Calculated properties

Q: What does PBEsol give for YPd (Cmcm) (remark: doubtful)?
A: The ⟨v_F⟩ is 4.603 10⁵ m/s.

Q: What does PBEsol give for PtSrH4 (#71)?
A: The calculated direct gap E_g,dir is 1.827 eV.

Q: What does PBEsol on HSE06 bands with spin–orbit coupling give for B3PAsSb (#156)?
A: The μ_h in the basal plane at room temperature is 2925 cm²/Vs, the hole mobility along the c axis at room temperature is 767.1 cm²/Vs, the longitudinal hole mobility μ_h (along the stress, T = 300 K) is 767.1 cm²/Vs and the μ_p (⊥ stress, avg., 300 K) is 2925 cm²/Vs.

Task: estimate the r²SCAN result for Mg3Ca (#225).
Answer: ΔH_f 0.0 eV per atom

Q: What does r²SCAN give for Ta3TiN4 (#187)?
A: The average volume per atom is 11 Å³/atom.

Task: estimate the HSE06 result for InN (P-6m2).
Answer: ΔH_f 0.7 eV per atom
As measured, InN (P63mc) has a formation enthalpy of -4.8 kcal/mol (298 K).

Q: What does r²SCAN give for stannite SnCdAg2Se4 (+1.5% biaxial strain in the (110) plane)?
A: The energy difference ΔE with respect to the unstrained lattice is 2.844 meV atom⁻¹ and the mean in-plane stress (negative in compression) is 1.087 GPa.

Q: What does r²SCAN give for zinc-blende BeTe (-2.25% uniaxial strain along [110])?
A: The energy difference ΔE with respect to the unstrained lattice is 4.073 meV atom⁻¹ and the uniaxial stress (+ tensile, − compressive) is -2.586 GPa.